With r²SCAN, we obtain for Fe$_{2}$WAl (space group P4/mmm) a states at the Fermi level per eV per atom of its element (Fe 3d) of 0.53, a states at the Fermi level per eV per atom of its element (W 5d) of 0.46 and a states at the Fermi level per eV per atom of its element (Al 3p) of 0.15.
Calculations on Zr$_{2}$Co$_{12}$B$_{7}$ (space group P-6) with r²SCAN yield a states at the Fermi level per eV per atom of its element (Zr 4d) of 0.28, a states at the Fermi level per eV per atom of its element (Co 3d) of 0.59 and a states at the Fermi level per eV per atom of its element (B 2p) of 0.12.
With r²SCAN, we obtain for BaNiRuP$_{2}$ (space group I-4m2) a states at the Fermi level per eV per atom of its element (Ba 5d) of 0.58, a states at the Fermi level per eV per atom of its element (Ni 3d) of 0.57, a states at the Fermi level per eV per atom of its element (Ru 4d) of 0.86 and a states at the Fermi level per eV per atom of its element (P 3p) of 0.38.
Calculations on Li$_{2}$PdPtH$_{6}$ (space group R-3) with r²SCAN yield a states at the Fermi level per eV per atom of its element (Pd 4d) of 0.29, a states at the Fermi level per eV per atom of its element (Pt 5d) of 0.14 and a states at the Fermi level per eV per atom of its element (H 1s) of 0.074.
With r²SCAN, we obtain for SnIrO$_{4}$ (space group Cmmm) a states at the Fermi level per eV per atom of its element (Sn 5s) of 0.006, a states at the Fermi level per eV per atom of its element (Sn 5p) of 0.009, a states at the Fermi level per eV per atom of its element (Ir 5d) of 0.50 and a states at the Fermi level per eV per atom of its element (O 2p) of 0.076.
With r²SCAN, we obtain for YFe$_{4}$Sb$_{2}$ (space group P4$_{2}$/mnm) a states at the Fermi level per eV per atom of its element (Y 4d) of 0.48, a states at the Fermi level per eV per atom of its element (Fe 3d) of 0.69, a states at the Fermi level per eV per atom of its element (Sb 5s) of 0.012 and a states at the Fermi level per eV per atom of its element (Sb 5p) of 0.16.
Calculations on Ag3ZnGa3 (space group P63/m) with r²SCAN yield a states at the Fermi level per eV per atom of its element (Ag 4d) of 0.052, a states at the Fermi level per eV per atom of its element (Zn 3d) of 0.006, a states at the Fermi level per eV per atom of its element (Ga 4s) of 0.12 and a states at the Fermi level per eV per atom of its element (Ga 4p) of 0.28.
With r²SCAN, we obtain for Sr3Hf2ZrAs6 (space group C2/m) a states at the Fermi level per eV per atom of its element (Sr 4d) of 0.085, a states at the Fermi level per eV per atom of its element (Hf 5d) of 0.14, a states at the Fermi level per eV per atom of its element (Zr 4d) of 0.19, a states at the Fermi level per eV per atom of its element (As 4s) of 0.001 and a states at the Fermi level per eV per atom of its element (As 4p) of 0.083.
With r²SCAN, we obtain for La$_{2}$RhIr (space group P2$_{1}$/m) a states at the Fermi level per eV per atom of its element (La 5d) of 0.26, a states at the Fermi level per eV per atom of its element (La 4f) of 0.028, a states at the Fermi level per eV per atom of its element (Rh 4d) of 0.14 and a states at the Fermi level per eV per atom of its element (Ir 5d) of 0.21.
Calculations on Ni$_{3}$Pt$_{3}$Sn$_{2}$ (space group Pmmm) with r²SCAN yield a states at the Fermi level per eV per atom of its element (Ni 3d) of 0.57, a states at the Fermi level per eV per atom of its element (Pt 5d) of 0.25, a states at the Fermi level per eV per atom of its element (Sn 5s) of 0.002 and a states at the Fermi level per eV per atom of its element (Sn 5p) of 0.066.
Calculations on Ba$_{2}$Mg$_{5}$Zn$_{12}$ (space group R-3m) with r²SCAN yield a states at the Fermi level per eV per atom of its element (Ba 5d) of 0.86 and a states at the Fermi level per eV per atom of its element (Zn 3d) of 0.004.
Calculations on HfNbAl6 (space group P4/mmm) with r²SCAN yield a states at the Fermi level per eV per atom of its element (Hf 5d) of 0.52, a states at the Fermi level per eV per atom of its element (Nb 4d) of 0.67 and a states at the Fermi level per eV per atom of its element (Al 3p) of 0.076.
Calculations on NiSi$_{2}$P$_{3}$ (space group Imm2) with r²SCAN yield a states at the Fermi level per eV per atom of its element (Ni 3d) of 0.57, a states at the Fermi level per eV per atom of its element (Si 3p) of 0.040 and a states at the Fermi level per eV per atom of its element (P 3p) of 0.14.
With r²SCAN, we obtain for La$_{2}$IrPtIn$_{4}$ (space group Amm2) a states at the Fermi level per eV per atom of its element (La 5d) of 0.88, a states at the Fermi level per eV per atom of its element (La 4f) of 0.080, a states at the Fermi level per eV per atom of its element (Ir 5d) of 0.35, a states at the Fermi level per eV per atom of its element (Pt 5d) of 0.15, a states at the Fermi level per eV per atom of its element (In 5s) of 0.065 and a states at the Fermi level per eV per atom of its element (In 5p) of 0.43.
With r²SCAN, we obtain for Ca$_{2}$HfRh$_{5}$Si$_{2}$ (space group P4/mbm) a states at the Fermi level per eV per atom of its element (Ca 3d) of 0.12, a states at the Fermi level per eV per atom of its element (Hf 5d) of 0.40, a states at the Fermi level per eV per atom of its element (Rh 4d) of 0.26 and a states at the Fermi level per eV per atom of its element (Si 3p) of 0.16.
Calculations on ScNiZn5 (space group P4/mmm) with r²SCAN yield a states at the Fermi level per eV per atom of its element (Sc 3d) of 1.33, a states at the Fermi level per eV per atom of its element (Ni 3d) of 0.42 and a states at the Fermi level per eV per atom of its element (Zn 3d) of 0.010.